Simulation summary

Sr2ZrAu3Sb4 [P-4m2] (on the lattice of Sr2ZrPd3Sb4) was studied in LDA, where its density of states within about 0.2 eV of the Fermi level equals 0.466 states/eV per atom.